Simulation summary

With HSE06, we obtain for pyrite-type CdS2 [Pa-3] a calculated VBM–CBM gap of 2.20 eV. Calculations on CrGa₁₅Si₈Te₈ [C2] with HSE06 yield a calculated VBM–CBM gap of 0.60 eV.